Simulation summary

According to r2SCAN meta-GGA, Ga₃In₂SmO₉ [P6₃cm] has a density of 6.81 g/cm³ and an energy above the lowest-energy combination of other phases of 56 meV per atom.
According to r2SCAN meta-GGA, Zn₃Cs₂Se₄ [Ibam] has a density of 4.97 g/cm³, an energy above the lowest-energy combination of other phases of -36 meV per atom and a cohesion energy of 2.87 eV atom⁻¹.
According to r2SCAN+rVV10, NO₂B₂F₇ [C2/c] has a density of 2.34 g/cm³, an energy above the lowest-energy combination of other phases of 4 meV per atom and a cohesion energy of 4.66 eV atom⁻¹.
When BiSe (P-3m1) is measured, the density is 7.98 g/cm³. At the HSE06+D3 level, BiSe [R-3m] shows a density of 9.15 g/cm³ and an energy above the lowest-energy combination of other phases of 329 meV per atom.
According to r2SCAN meta-GGA, Hf₂Ra₂Si₃O₁₂ [P2₁3] has a density of 6.49 g/cm³ and a cohesion energy of 6.74 eV atom⁻¹.
According to r2SCAN+D4, Pt2ThS4 [I41/a] has a density of 8.87 g/cm³ and an energy above the lowest-energy combination of other phases of 65 meV per atom.
According to r2SCAN meta-GGA, NiFeSi₄ [P4/mmm] has a density of 4.93 g/cm³, an energy above the lowest-energy combination of other phases of 29 meV per atom, a cohesion energy of 4.95 eV atom⁻¹ and a density of states at the Fermi level of 0.34 per eV per atom.
According to r2SCAN+rVV10, Ba3BiO [Pm-3m] has a density of 6.67 g/cm³, an energy above the lowest-energy combination of other phases of 25 meV per atom, a cohesion energy of 4.17 eV atom⁻¹ and a density of states at the Fermi level of 0.53 per eV per atom.